{"formula": "amorphous Al2O3 on amorphous InGaZnO4", "case": "O atom (bonded to 3 Al at 1.77 to 2.00 Å; 2.2 Å from the defect's centre; 5.4 Å into the amorphous Al2O3 from the interface) at an O vacancy (charge +2; 5.1 Å into the amorphous Al2O3 from the interface) in a stack", "xc": "PBEsol ΔSCF on HSE06 geometries", "remark": "atoms' shifts narrowly missed their lab check; one small model of the interface; includes a wider rearrangement of the stack", "core-level O 1s binding-energy shift (relative to the same atom without the defect) [eV]": 0.95, "initial-state part of the O 1s shift (relative to the same atom without the defect) [eV]": 1.14, "final-state (screening) part of the O 1s shift (relative to the same atom without the defect) [eV]": -0.19}
{"formula": "amorphous InGaZnO₄", "case": "O atom (of a hydroxyl; neighbours Zn at 1.99 Å (which has 5 O), Ga at 2.01 Å (5 O), Zn at 2.25 Å (4 O); H at 0.989 Å; 0.99 Å from the defect) at interstitial H (charge +1; as a hydroxyl; nearest metals Ga at 2.5 Å, Zn at 2.5 Å, Zn at 2.7 Å, Ga at 2.7 Å and Ga at 2.8 Å)", "xc": "HSE06 ΔSCF on r2SCAN geometries", "remark": "a learned potential made the glass; includes a lasting rearrangement of the glass; without the cell's charged background, about 0.2 eV higher per unit of positive charge", "core-level O 1s binding-energy shift (relative to its element's mean in the defect-free film) [eV]": 1.05}
{"formula": "amorphous In-Ga-O with In:Ga = 1:2", "case": "O atom (neighbours Ga at 1.90 Å (which has 4 O), Ga at 2.06 Å (5 O), Ga at 2.09 Å (5 O), In at 2.32 Å (6 O); 2.08 Å from the defect) at an O vacancy holding one H (charge +1; as H on metal; the missing O was bonded to 1 In and 3 Ga; nearest metals Ga at 2.1 Å, Ga at 2.1 Å, In at 2.2 Å, Ga at 2.4 Å and Ga at 3.2 Å)", "xc": "LAK ΔSCF on r2SCAN geometries", "remark": "not checked against measurements; a learned potential made the glass; without the cell's charged background, about 0.2 eV higher per unit of positive charge", "core-level O 1s binding-energy shift (relative to its element's mean in the defect-free film) [eV]": 0.83}
{"formula": "a-In–Ga–Zn–O with cation ratio In:Ga:Zn = 1:1:4", "case": "O atom (neighbours Ga at 1.80 Å (which has 4 O), Zn at 1.96 Å (4 O), In at 2.16 Å (5 O); 2.72 Å from the defect) at interstitial H (charge -1; as H on metal; nearest metals Zn at 1.6 Å, Zn at 1.9 Å, Zn at 2.6 Å, Zn at 2.8 Å and Zn at 2.9 Å)", "xc": "LAK ΔSCF on r2SCAN geometries", "remark": "not checked against measurements; a learned potential made the glass; usually not the lowest form at this charge; includes a lasting rearrangement of the glass; without the cell's charged background, about 0.2 eV higher per unit of positive charge", "core-level O 1s binding-energy shift (relative to its element's mean in the defect-free film) [eV]": -0.16}
{"formula": "a-In–Ga–Zn–O with cation ratio In:Ga:Zn = 2:3:1", "case": "O atom (neighbours Ga at 1.87 Å (which has 4 O), Ga at 1.96 Å (4 O), In at 2.18 Å (5 O); 2.03 Å from the defect) at an O vacancy holding one H (charge +1; as H on metal; the missing O was bonded to 1 In, 2 Ga and 1 Zn; nearest metals Ga at 2.0 Å, Ga at 2.2 Å, Zn at 2.2 Å, In at 2.6 Å and Ga at 2.9 Å)", "xc": "r2SCAN ΔSCF", "remark": "not checked against measurements; a learned potential made the glass; includes a lasting rearrangement of the glass; without the cell's charged background, about 0.2 eV higher per unit of positive charge", "core-level O 1s binding-energy shift (relative to its element's mean in the defect-free film) [eV]": 0.66}
{"formula": "ZrO₂ on Al₂O₃ (both amorphous)", "case": "O atom (bonded to 2 Al at 1.69 to 1.73 Å with an angle of 153°; 5.3 Å into the amorphous Al2O3 from the interface) in a stack", "xc": "HSE06 ΔSCF", "remark": "atoms' shifts narrowly missed their lab check; one small model of the interface; includes this model's interface dipole", "core-level O 1s binding-energy shift (relative to the mean line inside the amorphous ZrO2) [eV]": -0.17}
{"formula": "(110) surface of molybdenum with a 2×1 superstructure of oxygen in threefold hollows at half-monolayer coverage", "case": "O atom (in CH3O3S; bonded to S, and to 2 Mo of the surface) of reacted MeSO3H (split into CH3O3S (on Mo) and H (on O)), coverage 0.89 per nm²", "xc": "RPBE ΔSCF on r2SCAN+rVV10 geometries", "remark": "not checked against measurements; other products may be lower", "core-level O 1s binding-energy shift (relative to O bonded to S in gaseous MeSO3H, after adding the adsorbate-free surface's work function) [eV]": -0.91}
{"formula": "HfSiO₄ on (001) silicon", "case": "O atom (bonded to 2 Si at 1.64 Å with an angle of 142°; 4.1 Å from the defect's centre; 0.1 Å into the Si from the interface) at a Si dangling bond (backed by three Si) (charge +1; 1.0 Å into the Si from the interface) in a stack", "xc": "r2SCAN ΔSCF on HSE06 geometries", "remark": "atoms' shifts narrowly missed their lab check; one small model of the interface; includes this model's interface dipole", "core-level O 1s binding-energy shift (relative to the mean line inside the amorphous HfSiO4 without the defect) [eV]": -0.12}
{"formula": "Ir(111)-(2×2)-O (θ = 1/4, fcc sites)", "case": "O atom (in C6H15O3Si; bonded to C and Si; one of 2 alike) of reacted Si(OEt)4 (split into C6H15O3Si (on Ir and O) and C2H5O (on Ir)), coverage 0.98 per nm²", "xc": "r2SCAN ΔSCF on r2SCAN+rVV10 geometries", "remark": "not checked against measurements; other products may be lower", "core-level O 1s binding-energy shift (relative to O bonded to C and Si in gaseous Si(OEt)4, after adding the adsorbate-free surface's work function) [eV]": -0.47, "initial-state part of the O 1s shift (relative to O bonded to C and Si in gaseous Si(OEt)4, after adding the adsorbate-free surface's work function) [eV]": 1.16, "final-state (screening) part of the O 1s shift (relative to O bonded to C and Si in gaseous Si(OEt)4, after adding the adsorbate-free surface's work function) [eV]": -1.63}
{"formula": "m-HfO₂", "case": "Mg(Hf)-Hᵢ pair, charge -1, atom: O with 3 Hf at 2.09 to 2.22 Å and 1 Mg at 2.14 Å, 2.1 Å from the defect", "xc": "r2SCAN ΔSCF", "remark": "such values missed their lab check", "core-level O 1s binding-energy shift (relative to the same site in the perfect crystal) [eV]": -0.63, "core-level O 1s binding-energy shift (relative to the mean over O's sites in the perfect crystal) [eV]": -0.39, "initial-state part of the O 1s shift (relative to the same site in the perfect crystal) [eV]": -0.70, "final-state (screening) part of the O 1s shift (relative to the same site in the perfect crystal) [eV]": 0.07}
{"formula": "amorphous Al2O3 with 7.2 OH per nm²", "case": "O atom (in CH3O3S; bonded to S, and to Al of the surface) of reacted MeSO3H (split into CH3O3S (on Al) and H (on O)), coverage 0.90 per nm²", "xc": "HSE06 ΔSCF on r2SCAN+rVV10 geometries", "remark": "not checked against measurements; one small patch, and a learned potential made the glass; the surface is metastable, as it has a lower form; other products may be lower", "core-level O 1s binding-energy shift (relative to O bonded to S in gaseous MeSO3H) [eV]": -0.74}
{"formula": "a-In–Ga–Zn–O with cation ratio In:Ga:Zn = 1:2:1", "case": "O atom (neighbours Ga at 1.83 Å (which has 4 O), Zn at 1.95 Å (4 O), In at 2.21 Å (6 O), Zn at 2.26 Å (4 O); 2.95 Å from the defect) at an O vacancy (charge 0; the missing O was bonded to 1 In, 1 Ga and 1 Zn; nearest metals Ga at 1.6 Å, Zn at 1.8 Å, In at 2.0 Å, Zn at 3.4 Å and Ga at 3.5 Å)", "xc": "LAK ΔSCF on r2SCAN geometries", "remark": "not checked against measurements; a learned potential made the glass", "core-level O 1s binding-energy shift (relative to its element's mean in the defect-free film) [eV]": -0.07}